Relaxed structures from a DFT study of Si2Cl6 adsorbed on Si-terminated NbSi2(10-12) precovered with 13.7 Si per nm²

They can include metastable forms and reference structures, such as a clean host or a free molecule. Learned potentials proposed many of the starting structures, and made any amorphous part.

A slab (Cl6Nb27Si83), relaxed in rev-vdW-DF2 with the first 45 atoms held:
116
Lattice="14.3393 0 0 -4.658 10.7008 0 0 0 30" pbc="T T F"
Si 10.837 1.617 6
Si 6.56 2.243 6.037
Si -0.275 5.184 6
Si 9.787 5.81 6.037
Si 2.952 8.751 6
Si -1.325 9.377 6.037
Si 13.782 0.504 6.487
Si 2.67 4.071 6.487
Si 5.897 7.638 6.487
Nb 8.364 0.541 6.881
Si 4.105 1.081 6.863
Nb 11.592 4.108 6.881
Si 7.332 4.648 6.863
Nb 0.479 7.674 6.881
Si 10.559 8.215 6.863
Nb 0.284 2.986 7.313
Nb 3.511 6.553 7.313
Nb 6.738 10.12 7.313
Nb 1.702 0.082 7.744
Nb 4.929 3.648 7.744
Nb 8.156 7.215 7.744
Si 9.119 3.031 7.763
Si -1.993 6.598 7.763
Si 1.234 10.165 7.763
Si 12.238 1.901 8.138
Si 1.126 5.468 8.138
Si 4.353 9.035 8.138
Si 6.803 2.023 8.588
Si 2.526 2.649 8.626
Si 10.03 5.59 8.588
Si 5.753 6.216 8.626
Si -1.082 9.157 8.588
Si 8.981 9.783 8.626
Si 9.748 0.911 9.076
Si -1.364 4.478 9.076
Si 1.863 8.045 9.076
Nb 4.331 0.947 9.47
Si 0.071 1.487 9.451
Nb 7.558 4.514 9.47
Si 3.298 5.054 9.451
Nb 10.785 8.081 9.47
Si 6.525 8.621 9.451
Nb 10.589 3.393 9.901
Nb -0.523 6.96 9.901
Nb 2.704 10.526 9.901
Nb 11.998 0.482 10.326
Si 5.083 3.427 10.309
Nb 0.889 4.068 10.347
Si 8.328 7.011 10.328
Nb 4.114 7.635 10.321
Si -2.807 10.551 10.318
Si 8.212 2.277 10.7
Si 11.465 5.84 10.703
Si 0.314 9.426 10.7
Si 5.943 5.977 11.14
Si 2.79 2.442 11.171
Si 12.856 3.058 11.156
Si 1.727 6.637 11.162
Si 9.243 9.55 11.171
Si 4.931 10.17 11.188
Si 9.009 4.887 11.606
Si 5.752 1.34 11.669
Si -2.139 8.413 11.657
Nb 0.312 1.327 12.12
Si 10.41 1.903 12.111
Nb 3.541 4.957 12.069
Si -0.747 5.5 12.115
Si 2.49 9.038 12.105
Nb 6.746 8.488 12.158
Nb 3.335 0.241 12.42
Nb 6.585 3.793 12.405
Nb 9.771 7.345 12.511
Si 12.218 0.191 12.903
Si 1.228 3.774 12.883
Nb 11.207 4.432 12.926
Si 4.213 7.474 12.919
Nb 0.083 8.033 12.917
Nb 7.994 0.864 12.964
Si 7.474 6.152 13.082
Si 4.284 2.688 13.252
Si -3.557 9.687 13.362
Si 8.856 3.313 13.542
Si 12.78 2.5 13.572
Si 1 10.431 13.558
Si 1.711 6.025 13.674
Si -2.221 6.792 13.743
Si 5.329 10.122 13.823
Si 8.479 8.697 14.372
Si 1.589 1.93 14.45
Si 4.363 5.615 14.535
Si 6.006 7.663 14.615
Si -1.526 9.756 14.74
Si 13.981 0.363 14.776
Si 6.781 4.779 14.945
Si 8.833 6.272 15.144
Si 3.816 1.335 15.208
Si 1.457 7.867 15.203
Si 0.792 4.184 15.283
Si 3.244 9.538 15.257
Si -1.727 4.035 15.382
Si 6.686 0.819 15.523
Si 8.805 1.938 15.508
Si 10.068 4.2 15.505
Si -0.983 7.655 15.619
Si 10.775 0.637 15.788
Si 2.456 5.823 16.138
Si 12.811 1.75 16.378
Si 5.301 9.153 16.39
Cl 10.283 9.029 17.658
Cl 0.417 9.829 18.423
Cl 1.846 1.331 18.51
Si -3.12 10.105 19.139
Cl -1.173 7.095 19.539
Si -1.047 9.134 19.683
Cl -4.325 10.106 20.793
Cl -0.563 9.658 21.603

A slab (Cl6Nb27Si83), relaxed in rev-vdW-DF2 with the first 45 atoms held:
116
Lattice="14.3393 0 0 -4.658 10.7008 0 0 0 30" pbc="T T F"
Si 10.837 1.617 6
Si 6.56 2.243 6.037
Si -0.275 5.184 6
Si 9.787 5.81 6.037
Si 2.952 8.751 6
Si -1.325 9.377 6.037
Si 13.782 0.504 6.487
Si 2.67 4.071 6.487
Si 5.897 7.638 6.487
Nb 8.364 0.541 6.881
Si 4.105 1.081 6.863
Nb 11.592 4.108 6.881
Si 7.332 4.648 6.863
Nb 0.479 7.674 6.881
Si 10.559 8.215 6.863
Nb 0.284 2.986 7.313
Nb 3.511 6.553 7.313
Nb 6.738 10.12 7.313
Nb 1.702 0.082 7.744
Nb 4.929 3.648 7.744
Nb 8.156 7.215 7.744
Si 9.119 3.031 7.763
Si -1.993 6.598 7.763
Si 1.234 10.165 7.763
Si 12.238 1.901 8.138
Si 1.126 5.468 8.138
Si 4.353 9.035 8.138
Si 6.803 2.023 8.588
Si 2.526 2.649 8.626
Si 10.03 5.59 8.588
Si 5.753 6.216 8.626
Si -1.082 9.157 8.588
Si 8.981 9.783 8.626
Si 9.748 0.911 9.076
Si -1.364 4.478 9.076
Si 1.863 8.045 9.076
Nb 4.331 0.947 9.47
Si 0.071 1.487 9.451
Nb 7.558 4.514 9.47
Si 3.298 5.054 9.451
Nb 10.785 8.081 9.47
Si 6.525 8.621 9.451
Nb 10.589 3.393 9.901
Nb -0.523 6.96 9.901
Nb 2.704 10.526 9.901
Nb 11.998 0.482 10.325
Si 5.083 3.427 10.308
Nb 0.889 4.067 10.347
Si 8.328 7.011 10.328
Nb 4.114 7.634 10.321
Si -2.807 10.551 10.318
Si 8.212 2.277 10.7
Si 11.464 5.84 10.703
Si 0.314 9.426 10.7
Si 5.942 5.976 11.14
Si 2.79 2.442 11.171
Si 12.856 3.058 11.156
Si 1.728 6.637 11.162
Si 9.243 9.55 11.171
Si 4.931 10.169 11.188
Si 9.009 4.887 11.606
Si 5.752 1.34 11.669
Si -2.139 8.413 11.657
Nb 0.312 1.327 12.12
Si 10.41 1.903 12.111
Nb 3.541 4.957 12.069
Si -0.747 5.5 12.115
Si 2.49 9.038 12.104
Nb 6.746 8.488 12.158
Nb 3.335 0.24 12.42
Nb 6.585 3.793 12.405
Nb 9.77 7.345 12.511
Si 12.219 0.19 12.903
Si 1.228 3.773 12.884
Nb 11.207 4.431 12.926
Si 4.213 7.474 12.919
Nb 0.083 8.032 12.916
Nb 7.994 0.864 12.964
Si 7.474 6.152 13.082
Si 4.283 2.688 13.252
Si -3.557 9.687 13.362
Si 8.856 3.312 13.542
Si 12.779 2.499 13.572
Si 1 10.431 13.558
Si 1.71 6.025 13.673
Si -2.221 6.792 13.742
Si 5.33 10.122 13.823
Si 8.478 8.696 14.372
Si 1.588 1.93 14.451
Si 4.363 5.615 14.535
Si 6.005 7.663 14.615
Si -1.526 9.756 14.74
Si 13.981 0.361 14.777
Si 6.779 4.777 14.944
Si 8.829 6.271 15.146
Si 3.815 1.335 15.209
Si 1.457 7.867 15.202
Si 0.792 4.184 15.283
Si 3.245 9.537 15.257
Si -1.727 4.034 15.382
Si 6.686 0.817 15.524
Si 8.804 1.938 15.508
Si 10.067 4.201 15.504
Si -0.982 7.654 15.617
Si 10.775 0.638 15.788
Si 2.455 5.823 16.138
Si 12.811 1.749 16.379
Si 5.301 9.153 16.391
Cl 10.274 8.956 17.648
Cl 0.42 9.777 18.43
Cl 1.841 1.25 18.518
Si -3.123 10.02 19.134
Cl -1.156 7.011 19.492
Si -1.046 9.048 19.67
Cl -4.323 10.008 20.793
Cl -0.574 9.544 21.6

A slab (Cl6Nb27Si83), relaxed in rev-vdW-DF2 with the first 45 atoms held:
116
Lattice="14.3393 0 0 -4.658 10.7008 0 0 0 30" pbc="T T F"
Si 10.837 1.617 6
Si 6.56 2.243 6.037
Si -0.275 5.184 6
Si 9.787 5.81 6.037
Si 2.952 8.751 6
Si -1.325 9.377 6.037
Si 13.782 0.504 6.487
Si 2.67 4.071 6.487
Si 5.897 7.638 6.487
Nb 8.364 0.541 6.881
Si 4.105 1.081 6.863
Nb 11.592 4.108 6.881
Si 7.332 4.648 6.863
Nb 0.479 7.674 6.881
Si 10.559 8.215 6.863
Nb 0.284 2.986 7.313
Nb 3.511 6.553 7.313
Nb 6.738 10.12 7.313
Nb 1.702 0.082 7.744
Nb 4.929 3.648 7.744
Nb 8.156 7.215 7.744
Si 9.119 3.031 7.763
Si -1.993 6.598 7.763
Si 1.234 10.165 7.763
Si 12.238 1.901 8.138
Si 1.126 5.468 8.138
Si 4.353 9.035 8.138
Si 6.803 2.023 8.588
Si 2.526 2.649 8.626
Si 10.03 5.59 8.588
Si 5.753 6.216 8.626
Si -1.082 9.157 8.588
Si 8.981 9.783 8.626
Si 9.748 0.911 9.076
Si -1.364 4.478 9.076
Si 1.863 8.045 9.076
Nb 4.331 0.947 9.47
Si 0.071 1.487 9.451
Nb 7.558 4.514 9.47
Si 3.298 5.054 9.451
Nb 10.785 8.081 9.47
Si 6.525 8.621 9.451
Nb 10.589 3.393 9.901
Nb -0.523 6.96 9.901
Nb 2.704 10.526 9.901
Nb 11.998 0.483 10.326
Si 5.082 3.426 10.307
Nb 0.889 4.068 10.346
Si 8.328 7.011 10.327
Nb 4.113 7.635 10.322
Si -2.807 10.551 10.32
Si 8.212 2.277 10.7
Si 11.464 5.84 10.704
Si 0.314 9.426 10.701
Si 5.942 5.976 11.137
Si 2.789 2.442 11.173
Si 12.856 3.058 11.154
Si 1.728 6.637 11.162
Si 9.243 9.55 11.172
Si 4.931 10.17 11.188
Si 9.009 4.883 11.603
Si 5.752 1.34 11.671
Si -2.138 8.412 11.659
Nb 0.312 1.327 12.123
Si 10.409 1.905 12.111
Nb 3.543 4.958 12.067
Si -0.748 5.501 12.117
Si 2.49 9.038 12.105
Nb 6.747 8.487 12.156
Nb 3.335 0.24 12.421
Nb 6.584 3.793 12.402
Nb 9.773 7.343 12.511
Si 12.215 0.192 12.904
Si 1.23 3.777 12.881
Nb 11.204 4.435 12.932
Si 4.22 7.477 12.921
Nb 0.085 8.034 12.92
Nb 7.996 0.864 12.963
Si 7.473 6.151 13.074
Si 4.282 2.688 13.256
Si -3.557 9.685 13.366
Si 8.852 3.312 13.545
Si 12.78 2.506 13.565
Si 1.003 10.434 13.561
Si 1.716 6.027 13.673
Si -2.216 6.793 13.753
Si 5.336 10.127 13.827
Si 8.476 8.688 14.377
Si 1.576 1.942 14.454
Si 4.37 5.614 14.53
Si 6.021 7.659 14.618
Si -1.526 9.758 14.741
Si 13.967 0.359 14.767
Si 6.796 4.771 14.937
Si 8.87 6.264 15.106
Si 3.795 1.341 15.213
Si 1.462 7.868 15.202
Si 3.251 9.531 15.241
Si 0.791 4.19 15.28
Si -1.725 4.024 15.386
Si 6.685 0.801 15.537
Si 8.802 1.923 15.503
Si 10.066 4.185 15.514
Si -0.977 7.666 15.631
Si 10.783 0.638 15.8
Si 2.464 5.821 16.133
Si 12.825 1.743 16.395
Si 5.302 9.154 16.381
Cl 10.311 9.082 17.628
Cl 7.11 6.277 18.399
Cl 11.165 6.018 18.702
Si 10.27 7.788 19.223
Si 8.041 7.408 19.835
Cl 7.095 9.217 20.011
Cl -3.062 8.632 20.792
Cl 7.984 6.414 21.623

A slab (Cl6Nb27Si83), relaxed in rev-vdW-DF2 with the first 45 atoms held:
116
Lattice="14.3393 0 0 -4.658 10.7008 0 0 0 30" pbc="T T F"
Si 10.837 1.617 6
Si 6.56 2.243 6.037
Si -0.275 5.184 6
Si 9.787 5.81 6.037
Si 2.952 8.751 6
Si -1.325 9.377 6.037
Si 13.782 0.504 6.487
Si 2.67 4.071 6.487
Si 5.897 7.638 6.487
Nb 8.364 0.541 6.881
Si 4.105 1.081 6.863
Nb 11.592 4.108 6.881
Si 7.332 4.648 6.863
Nb 0.479 7.674 6.881
Si 10.559 8.215 6.863
Nb 0.284 2.986 7.313
Nb 3.511 6.553 7.313
Nb 6.738 10.12 7.313
Nb 1.702 0.082 7.744
Nb 4.929 3.648 7.744
Nb 8.156 7.215 7.744
Si 9.119 3.031 7.763
Si -1.993 6.598 7.763
Si 1.234 10.165 7.763
Si 12.238 1.901 8.138
Si 1.126 5.468 8.138
Si 4.353 9.035 8.138
Si 6.803 2.023 8.588
Si 2.526 2.649 8.626
Si 10.03 5.59 8.588
Si 5.753 6.216 8.626
Si -1.082 9.157 8.588
Si 8.981 9.783 8.626
Si 9.748 0.911 9.076
Si -1.364 4.478 9.076
Si 1.863 8.045 9.076
Nb 4.331 0.947 9.47
Si 0.071 1.487 9.451
Nb 7.558 4.514 9.47
Si 3.298 5.054 9.451
Nb 10.785 8.081 9.47
Si 6.525 8.621 9.451
Nb 10.589 3.393 9.901
Nb -0.523 6.96 9.901
Nb 2.704 10.526 9.901
Nb 11.998 0.482 10.325
Si 5.083 3.427 10.308
Nb 0.889 4.067 10.347
Si 8.328 7.011 10.328
Nb 4.114 7.635 10.321
Si -2.807 10.551 10.318
Si 8.212 2.277 10.7
Si 11.464 5.84 10.702
Si 0.313 9.426 10.7
Si 5.943 5.977 11.14
Si 2.789 2.442 11.171
Si 12.856 3.058 11.156
Si 1.727 6.637 11.162
Si 9.243 9.55 11.171
Si 4.931 10.169 11.188
Si 9.009 4.887 11.606
Si 5.752 1.34 11.669
Si -2.139 8.413 11.657
Nb 0.312 1.327 12.12
Si 10.41 1.903 12.111
Nb 3.541 4.957 12.069
Si -0.747 5.5 12.115
Si 2.49 9.038 12.105
Nb 6.746 8.488 12.158
Nb 3.334 0.24 12.419
Nb 6.585 3.793 12.405
Nb 9.771 7.345 12.51
Si 12.218 0.19 12.902
Si 1.228 3.774 12.883
Nb 11.207 4.432 12.925
Si 4.213 7.474 12.919
Nb 0.083 8.033 12.917
Nb 7.994 0.864 12.964
Si 7.474 6.152 13.083
Si 4.283 2.688 13.252
Si -3.557 9.688 13.362
Si 8.856 3.312 13.541
Si 12.778 2.499 13.572
Si 1 10.431 13.558
Si 1.71 6.025 13.674
Si -2.221 6.792 13.742
Si 5.329 10.122 13.823
Si 8.478 8.697 14.372
Si 1.588 1.931 14.451
Si 4.363 5.615 14.535
Si 6.005 7.663 14.615
Si -1.527 9.757 14.74
Si 13.98 0.363 14.776
Si 6.779 4.777 14.944
Si 8.829 6.272 15.147
Si 3.815 1.335 15.208
Si 1.456 7.867 15.203
Si 0.791 4.184 15.283
Si 3.244 9.537 15.257
Si -1.728 4.036 15.381
Si 6.685 0.818 15.524
Si 8.803 1.938 15.508
Si 10.066 4.2 15.504
Si -0.983 7.655 15.619
Si 10.773 0.637 15.789
Si 2.455 5.822 16.138
Si 12.809 1.75 16.377
Si 5.3 9.153 16.392
Cl 10.267 9.015 17.655
Cl 0.405 9.813 18.427
Cl 1.837 1.314 18.508
Si -3.134 10.089 19.136
Cl -1.188 7.076 19.534
Si -1.063 9.115 19.682
Cl -4.339 10.094 20.79
Cl -0.582 9.638 21.603

A slab (Cl6Nb27Si83), relaxed in rev-vdW-DF2 with the first 45 atoms held:
116
Lattice="14.3393 0 0 -4.658 10.7008 0 0 0 30" pbc="T T F"
Si 10.837 1.617 6
Si 6.56 2.243 6.037
Si -0.275 5.184 6
Si 9.787 5.81 6.037
Si 2.952 8.751 6
Si -1.325 9.377 6.037
Si 13.782 0.504 6.487
Si 2.67 4.071 6.487
Si 5.897 7.638 6.487
Nb 8.364 0.541 6.881
Si 4.105 1.081 6.863
Nb 11.592 4.108 6.881
Si 7.332 4.648 6.863
Nb 0.479 7.674 6.881
Si 10.559 8.215 6.863
Nb 0.284 2.986 7.313
Nb 3.511 6.553 7.313
Nb 6.738 10.12 7.313
Nb 1.702 0.082 7.744
Nb 4.929 3.648 7.744
Nb 8.156 7.215 7.744
Si 9.119 3.031 7.763
Si -1.993 6.598 7.763
Si 1.234 10.165 7.763
Si 12.238 1.901 8.138
Si 1.126 5.468 8.138
Si 4.353 9.035 8.138
Si 6.803 2.023 8.588
Si 2.526 2.649 8.626
Si 10.03 5.59 8.588
Si 5.753 6.216 8.626
Si -1.082 9.157 8.588
Si 8.981 9.783 8.626
Si 9.748 0.911 9.076
Si -1.364 4.478 9.076
Si 1.863 8.045 9.076
Nb 4.331 0.947 9.47
Si 0.071 1.487 9.451
Nb 7.558 4.514 9.47
Si 3.298 5.054 9.451
Nb 10.785 8.081 9.47
Si 6.525 8.621 9.451
Nb 10.589 3.393 9.901
Nb -0.523 6.96 9.901
Nb 2.704 10.526 9.901
Nb 11.998 0.482 10.325
Si 5.083 3.426 10.309
Nb 0.889 4.068 10.346
Si 8.328 7.01 10.326
Nb 4.113 7.635 10.322
Si -2.806 10.551 10.319
Si 8.212 2.277 10.701
Si 11.464 5.84 10.704
Si 0.314 9.426 10.701
Si 5.941 5.975 11.136
Si 2.79 2.441 11.173
Si 12.856 3.058 11.153
Si 1.727 6.638 11.162
Si 9.243 9.55 11.17
Si 4.931 10.171 11.188
Si 9.009 4.882 11.603
Si 5.752 1.34 11.672
Si -2.138 8.412 11.659
Nb 0.312 1.326 12.121
Si 10.408 1.905 12.111
Nb 3.542 4.958 12.067
Si -0.748 5.501 12.116
Si 2.489 9.039 12.105
Nb 6.747 8.487 12.155
Nb 3.335 0.239 12.421
Nb 6.583 3.794 12.407
Nb 9.774 7.343 12.509
Si 12.214 0.19 12.901
Si 1.229 3.777 12.88
Nb 11.204 4.435 12.929
Si 4.222 7.481 12.922
Nb 0.085 8.034 12.922
Nb 7.997 0.864 12.965
Si 7.472 6.151 13.07
Si 4.282 2.687 13.257
Si -3.559 9.686 13.364
Si 8.852 3.314 13.548
Si 12.777 2.502 13.56
Si 1.003 10.434 13.564
Si 1.714 6.026 13.675
Si -2.217 6.792 13.752
Si 5.336 10.124 13.827
Si 8.474 8.69 14.372
Si 1.575 1.942 14.454
Si 4.36 5.619 14.528
Si 6.029 7.655 14.62
Si -1.527 9.757 14.739
Si 13.962 0.361 14.761
Si 6.797 4.798 14.951
Si 8.888 6.267 15.092
Si 3.791 1.341 15.213
Si 1.459 7.868 15.205
Si 3.256 9.524 15.247
Si 0.788 4.189 15.281
Si -1.724 4.022 15.373
Si 6.688 0.794 15.539
Si 8.803 1.921 15.504
Si 10.072 4.185 15.513
Si -0.982 7.665 15.635
Si 10.784 0.635 15.799
Si 2.458 5.821 16.136
Si 12.825 1.747 16.392
Si 5.309 9.147 16.388
Cl 10.286 9.141 17.53
Cl 8.033 6.917 18.647
Cl 11.732 5.259 18.72
Si 9.607 8.12 19.179
Si -2.954 6.829 19.994
Cl -1.281 8.005 20.093
Cl 8.995 9.463 20.594
Cl 10.923 6.11 21.854
